compound & case & functional & remark & result \\
\hline
pristine (100) face of MgO & ordered monolayer of the carboxylic acid C5H10O2 (R-COOH → RCOO* + H*, R = butyl, H* on a surface anion), grafting density 4.55 molecules/nm², 2 per simulation cell & BEEF-vdW on rev-vdW-DF2 geometries & not checked against measurements & monolayer formation energy per molecule from the uncoated substrate and the vapor (negative values favorable) -1.48 eV \\
bare tetragonal SrTiO3(001), SrO-ended & ordered monolayer of the sulfonic acid C8H18O3S (R-SO3H → RSO3* + H*, R = octyl, H* on a surface anion), 2.2 molecules per nm², 2 per cell & rev-vdW-DF2 & not checked against measurements & monolayer formation energy per molecule from the uncoated substrate and the vapor (negative values favorable) -3.46 eV; energy change per unit area on reaction of the gas with the uncoated surface (negative if energy is released) -7.6 eV/nm² \\
clean Ir(111) & ordered monolayer of the alkyne C12H5F17 (R-C≡CH → RCC* + ½ H2, R = 1H,1H,2H,2H-perfluorodecyl), grafting density 2.24 molecules/nm², 1 per simulation cell & rev-vdW-DF2 & not checked against measurements; a thicker slab probably binds a little more strongly & monolayer formation energy per molecule from the uncoated substrate and the vapor (negative values favorable) -2.37 eV; energy change per unit area on reaction of the gas with the uncoated surface (negative if energy is released) -5.3 eV/nm² \\
bare α-Al2O3(1-102) & ordered monolayer of the phosphonic acid C12H27O3P (R-PO(OH)2 → RPO3H* + H*, R = dodecyl, H* on a surface anion), 2.74 molecules per nm², 2 per cell & BEEF-vdW on rev-vdW-DF2 geometries & not checked against measurements; protons moved, so the layer isn't quite the equation's product & monolayer formation energy per molecule from the uncoated substrate and the vapor (negative values favorable) -4.25 eV \\